Crystal	Case	Functional	Remark	Free energy of reaction (each gas at 1 bar, 25 °C) [eV]	Free energy of reaction (each gas at 1 bar, 400 °C) [eV]	Free energy of reaction (each gas at 1 bar, 900 °C) [eV]
non-crystalline Y$_{2}$Si$_{2}$O$_{7}$	reaction Y-O + H2O → Y-OH + H-O of one molecule with one Y-O bond, for one 2.37 Å bond chosen as representative, with 7 O around the Y under attack and 1 Si plus 2 Y around the leaving O, at 87° and 129° to the bond	r2SCAN+rVV10	this method missed its lab check on reaction energies; a learned potential made the glass; other bonds change too; the search is unsure in glasses with a metal; the attacked bond doesn't fully break	0.51	1.16	1.99